| Formula | Space group | Case | Functional | Result |
|---|---|---|---|---|
| Cu5Sn | R32 | - | HSEsol | density of electronic states g(E) within roughly 0.2 eV on either side of the Fermi level 0.214 states/eV per atom |
| Ti4GePN2 | P-6m2 | - | HISS | density of electronic states g(E) within roughly 0.2 eV on either side of the Fermi level 0.307 states/eV per atom |
| YTiB4 | Immm | fixed YZrB4 cell | MS2 | density of electronic states g(E) within roughly 0.2 eV on either side of the Fermi level 0.264 states/eV per atom |
| In2AgZn | Pm | - | LDA (VWN) | density of electronic states g(E) within roughly 0.2 eV on either side of the Fermi level 0.320 states/eV per atom |
| vanadium dioxide(R) | - | fixed CrO2 cell | SOGGA | density of electronic states g(E) within roughly 0.2 eV on either side of the Fermi level 0.508 states/eV per atom; spin polarization near E_F 92.31 %; maximum site-projected spin moment 1.022 μ_B |
| BaMgGa3 | I-4m2 | - | GGA-PBEsol | density of electronic states g(E) within roughly 0.2 eV on either side of the Fermi level 0.356 states/eV per atom; G_VRH 33.08 GPa; Young's modulus (Voigt–Reuss–Hill average) 80.58 GPa; elastic stiffness constant C11 77.38 GPa; elastic stiffness constant C12 33.84 GPa; elastic stiffness constant C13 32.11 GPa |
| Hf2PdPt3 | P4mm | - | r²SCAN | density of electronic states g(E) within roughly 0.2 eV on either side of the Fermi level 0.520 states/eV per atom; unscreened plasma energy averaged over polarisation directions 4.434 eV; in-plane Drude plasma frequency 4.726 eV; c-axis Drude plasma frequency 3.781 eV; ρ × λ (directional average) 13.30 10⁻¹⁶ Ω m²; in-plane ρλ product 12.25 10⁻¹⁶ Ω m² |
| La3CoSn | Pm-3m | - | GGA-PBEsol | density of electronic states g(E) within roughly 0.2 eV on either side of the Fermi level 0.764 states/eV per atom; G_VRH 27.04 GPa; Young's modulus (Voigt–Reuss–Hill average) 69.63 GPa; elastic stiffness constant C11 80.83 GPa; elastic stiffness constant C12 41.52 GPa; elastic stiffness constant C44 33.48 GPa |
| CuAlSn2O6 | R3 | external pressure of 4 GPa | GGA-PBEsol | density of electronic states g(E) within roughly 0.2 eV on either side of the Fermi level 0.674 states/eV per atom |
| Hf2C | P4_2/mnm | - | r²SCAN | density of electronic states g(E) within roughly 0.2 eV on either side of the Fermi level 0.497 states/eV per atom; unscreened plasma energy averaged over polarisation directions 4.249 eV; in-plane Drude plasma frequency 3.863 eV; c-axis Drude plasma frequency 4.930 eV; ρ × λ (directional average) 13.18 10⁻¹⁶ Ω m²; in-plane ρλ product 16.02 10⁻¹⁶ Ω m² |
| ZrNbAlC | P-6m2 | - | HSE06 | density of electronic states g(E) within roughly 0.2 eV on either side of the Fermi level 0.282 states/eV per atom |
| B2 TiRu | Pm-3m | - | r²SCAN | density of electronic states g(E) within roughly 0.2 eV on either side of the Fermi level 0.224 states/eV per atom; ⟨v_F⟩ 7.487 10⁵ m/s |